Calculated properties

Compound	Space group	Case	Method	Result
HfSnO$_4$	Cmmm	-2.4% strain applied along the [001] axis	PBEsol	lattice constant a 6.838 Å; lattice constant b 6.870 Å; lattice constant c 3.118 Å; density 8.190 g/cm³; mean distance to the nearest neighbour 2.057 Å; shortest distance from Sn to its first shell of neighbours 2.062 Å
CoNiSi$_4$	C2/m	ε$_{biax}$ = -1.6% in the (001) plane	PBEsol	lattice constant a 12.31 Å; lattice constant b 3.709 Å; lattice constant c 6.623 Å; density 5.115 g/cm³; mean distance to the nearest neighbour 2.281 Å; shortest distance from Ni to its first shell of neighbours 2.289 Å
GeBiSb3Te7	P3m1	-	rev-vdW-DF2	lattice constant a 4.325 Å; lattice constant c 23.74 Å; density 6.651 g/cm³; mean distance to the nearest neighbour 3.044 Å; shortest distance from Sb to its first shell of neighbours 3.027 Å; longest distance from Sb to its first shell of neighbours 3.197 Å
Fe$_4$Pt$_3$Pd	Cmmm	-	PBE	lattice constant a 5.446 Å; lattice constant b 10.88 Å; lattice constant c 3.765 Å; density 13.62 g/cm³; mean distance to the nearest neighbour 2.691 Å; shortest distance from Pd to its first shell of neighbours 2.697 Å